Calculated properties

Crystal, Space group, Method, Theoretical bandgap energy [eV]
BaMgSi, P-62m, DFT-HSE06, 0.00
Na₂PdH₃, Immm, r2SCANh, 0.58
monoclinic double perovskite Sr₂ScNbO₆, -, DFT-HSE06, 4.58
Pt6Cu2B, Fm-3m, DFT-PBE, 0.00
MnCoAl₂, I4/mmm, DFT-PBE, 0.00
Ba₃AlSiH₅, R3m, DFT-r2SCAN, 0.90
Ba₂(OH)₄·3H₂O, Pm, DFT-HSE06, 5.55
Sc2O2S, P63/mmc, DFT-HSE06, 3.19